ωB97X-D3(BJ) gives the gas-phase reaction CoCp2 + Si(OH)3(Si(OH)3) → Co(Si(OH)3)Cp + Si(OH)3(cyclo[CHCHCHCHCH]) (second reactant: a molecular model of an oxygen vacancy, which is an Si-Si bond; surface modeled: silica) a reacting Co-C bond length in reactant 1 of 2.08 Å, a Mayer bond index for the Co-C bond that reacts in the first reactant of 2.18, a q(Co) (Hirshfeld, reactant 1) of 0.12 e, a bond length r(Si–Si) for the reacting bond of reactant 2 of 2.32 Å, a bond order (Mayer) of the second reactant's Si-Si bond involved in the reaction of 0.88 and a Hirshfeld charge q(Si) at the reaction centre of the second reactant of 0.42 e.